Computed values

Calculations on tetragonal V₅S₄ [#87] (+2.4% biaxial strain in the (100) plane) with GGA-PBEsol yield a density of states within about 0.2 eV of the Fermi energy of 0.649 states/eV per atom, a strain-induced change in total energy of 10.64 meV/atom and an average in-plane normal stress (+ tensile, − compressive) of 5.256 GPa.
Calculations on Rh4InAl3 [P4/mmm] (-1% biaxial strain in the (001) plane) with TASK yield a density of states within about 0.2 eV of the Fermi energy of 0.272 states/eV per atom.
Calculations on tetragonal dihafnium nitride (Hf₂N) [#141] (on the lattice of Ti2N) with MS-PBEl yield a density of states within about 0.2 eV of the Fermi energy of 0.376 states/eV per atom.
Calculations on CoAu3 [Pm-3m] (on the lattice of CoPt3) with r²SCAN yield a density of states within about 0.2 eV of the Fermi energy of 0.333 states/eV per atom, an average band velocity magnitude at E_F of 7.272 10⁵ m/s, a C11 of 288.9 GPa, a C12 of 291.1 GPa, a C44 of 67.42 GPa and a largest atomic spin magnetic moment of 1.973 μ_B.